Calculated properties

Formula; Space group; System; experimental value; Functional; Result
Cd2SSe; P3m1; Ga substituting for Cd (site 3 of 6), 1 in 18; -; GGA-PBEsol; "unit-cell parameter a 4.215 Å; cell length c 20.58 Å; change in average atomic volume -0.342 %"
tetragonal MnFe6Co; P4/mmm; -; -; GGA-PBE; "unit-cell parameter a 5.674 Å; cell length c 2.827 Å"
monoclinic Ga7AlN8; Cm; carbon substituting for nitrogen (site 2 of 8), 12.5% C doping; -; GGA-PBEsol; "unit-cell parameter a 21.62 Å; unit-cell parameter b 3.156 Å; cell length c 5.525 Å; avg. dopant–NN distance (4 neighbors) 1.983 Å; change in average atomic volume 1.262 %"
orthorhombic Hf2ZrTi2N5; Imm2; -; -; r²SCAN; "unit-cell parameter a 3.136 Å; unit-cell parameter b 4.448 Å; cell length c 15.64 Å; crystal density 9.348 g/cm³; average nearest-neighbor distance 2.184 Å; average nearest-neighbor distance around Ti (CN = 6) 2.194 Å"
hexagonal ZrMoS4; P-6m2; -; -; r2SCAN+D3(BJ); "unit-cell parameter a 3.362 Å; cell length c 12.30 Å"
hexagonal InGaSSe; P-6m2; -; -; r2SCAN+D3(BJ); "unit-cell parameter a 3.809 Å; cell length c 16.25 Å"
triclinic Ga5AlP3As3; P1; -; -; GGA-PBEsol; "unit-cell parameter a 3.923 Å; unit-cell parameter b 7.852 Å; cell length c 8.781 Å"
MoSSe; P-6m2; Cl substituting for Se, 1 in 8; -; PBE+D3(BJ); "unit-cell parameter a 3.195 Å; cell length c 12.37 Å; avg. dopant–NN distance (3 neighbors) 2.468 Å; change in average atomic volume -1.204 %"
zincblende CdTe; F-43m; -; a = 6.477 Å (cubic), density = 5.9 g/cm³ (298 K); GGA-PBEsol; "unit-cell parameter a 6.470 Å; crystal density 5.886 g/cm³; average nearest-neighbor distance 2.802 Å; minimum interatomic distance 2.802 Å"
monoclinic WMo2S6; Cm; -; -; PBE+D3(BJ); "unit-cell parameter a 5.464 Å; unit-cell parameter b 9.465 Å; cell length c 6.270 Å; crystal density 6.080 g/cm³; average nearest-neighbor distance 2.401 Å; conventional unit cell angle β 106.9 degrees"
monoclinic Hf3ZrSe5Te3; Pm; phosphorus substituting for selenium (site 2 of 5), substituted fraction x = 1/10; -; PBE+D3(BJ); "unit-cell parameter a 6.534 Å; unit-cell parameter b 3.775 Å; cell length c 12.52 Å; avg. dopant–NN distance (3 neighbors) 2.549 Å; change in average atomic volume -1.220 %"
hexagonal MgBi; P-6m2; biaxially strained by +1% in the (0001) plane; -; GGA-PBEsol; "unit-cell parameter a 3.683 Å; cell length c 4.557 Å"
cubic Fe2Co21B6; Fm-3m; -; -; GGA-PBE; unit-cell parameter a 10.41 Å
monoclinic RuNiSi2; P21; iridium substituting for ruthenium, 12.5% Ir doping; -; r²SCAN; "unit-cell parameter a 4.558 Å; unit-cell parameter b 4.617 Å; cell length c 4.568 Å; avg. dopant–NN distance (13 neighbors) 2.647 Å; change in average atomic volume 0.169 %"
tetragonal LaAgAl3; I4mm; tin substituting for aluminum (5-fold site), substituted fraction x = 1/27; -; r²SCAN; "unit-cell parameter a 4.377 Å; cell length c 11.09 Å; avg. dopant–NN distance (5 neighbors) 2.794 Å; change in average atomic volume 0.809 %"
trigonal InAl3N4; P3m1; -; -; GGA-PBEsol; "unit-cell parameter a 3.207 Å; cell length c 10.46 Å"